Calculated properties

| formula | case | theory | remark | vacancy–N distance (3 nearest N atoms) [Å] | separation between the vacancy and its 4th closest N atom [Å] |
|---|---|---|---|---|---|
| InN | vacancy on In's site, defect charge of -3 | r2SCAN | a lower structure may have been missed; this charge state may not be the stable one | 2.30 | 2.91 |